Simulation summary

[r2SCAN] Pd5Zn2Al (I4/mmm): average QTAIM atomic volume of Pd = 16.8 Å³, average QTAIM atomic volume of Zn = 10.9 Å³, average QTAIM atomic volume of Al = 7.8 Å³